First-principles data

Sc5Fe2Te2 [No. 63] by DFT (r2SCAN) => density of states at the Fermi energy including spin-orbit interaction 0.43 per eV per atom
Zr5GaSb2 [No. 140] by DFT (r2SCAN) => density of states at the Fermi energy including spin-orbit interaction 0.52 per eV per atom
MgAuAs [F-43m] by DFT (r2SCAN) => density of states at the Fermi energy including spin-orbit interaction 0.11 per eV per atom
Mg8IrGe2 [No. 12] by DFT (r2SCAN) => density of states at the Fermi energy including spin-orbit interaction 0.20 per eV per atom